First-principles data

| Crystal | System | Functional | Remark | Result |
|---|---|---|---|---|
| hydroxylated monoclinic HfO2 (-111) facet with 2.3 terminal OH and 2.3 μ-OH groups per nm² | surface O atom (bonded to H and Hf, and to Hf of the adsorbate; 0.1 Å above the adsorbate-free surface's top heavy atom) beside the adsorbed product of the step O-H* + HfBr4 → O-HfBr3* + HBr, surface concentration Γ = 0.76 nm⁻² | r²SCAN ΔSCF on r²SCAN+rVV10 geometries | its lab check passed, but had no case like this; the product may have lower forms | core-level O 1s binding energy (from the vacuum level of the adsorbate-free surface, calibrated to one measured line) 537.15 eV; core-level O 1s binding-energy shift (relative to the substrate's own line) 1.95 eV; initial-state part of the O 1s shift (relative to the substrate's own line) 1.01 eV; final-state (screening) part of the O 1s shift (relative to the substrate's own line) 0.94 eV |
| α-cristobalite SiO2(101) with 4.9 single silanols per nm² | O atom (in C8H21HfN2O2; bonded to H and C; accepting 2 H bonds from O, donating an H bond to O) of the adsorbed product of the step O-Hf(NEtMe)3* + glycol → O-Hf(NEtMe)2(OCH2CH2OH)* + HNEtMe (earlier: Hf(NEtMe)4 binds at O-H and loses NEtMe as HNEtMe), coverage 0.61 per nm² | HSE06 ΔSCF on r²SCAN+rVV10 geometries | its lab check passed, but had no case like this; the product may have lower forms | core-level O 1s binding energy (from the vacuum level of the adsorbate-free surface, calibrated to one measured line) 539.10 eV; core-level O 1s binding-energy shift (relative to the substrate's own line) 1.15 eV |
| hydroxylated (0001) surface of α-Al2O3 with a bridging OH density of 15.3 nm⁻² | surface O atom (bonded to H and 2 Al, and to Zn of the adsorbate; donating 2 H bonds to O; level with the adsorbate-free surface's top heavy atom; one of 2 alike) beside intact adsorbed ZnCl2, surface concentration Γ = 0.73 nm⁻² | HSE06 ΔSCF on r²SCAN+rVV10 geometries | its lab check passed, but had no case like this | core-level O 1s binding energy (from the vacuum level of the adsorbate-free surface, calibrated to one measured line) 535.93 eV; core-level O 1s binding-energy shift (relative to the substrate's own line) 1.78 eV |